DFT results

| crystal | theory | remark | hopping barrier on the upper terrace [eV] | hopping barrier along the step's foot [eV] | barrier for descending the step by a hop, from its upper edge [eV] | Ehrlich-Schwoebel barrier by a hop (descent saddle less terrace saddle) [eV] | barrier for descending the step by exchange, from its upper edge [eV] | Ehrlich-Schwoebel barrier by exchange (descent saddle less terrace saddle) [eV] |
|---|---|---|---|---|---|---|---|---|
| single In adatom at a type-A step edge (square microfacet) of Au(111) | DFT-PBEsol | the same calculation in r2SCAN+rVV10 missed its lab check on barriers | 0.075 | 0.307 | 0.124 | 0.025 | 0.145 | 0.046 |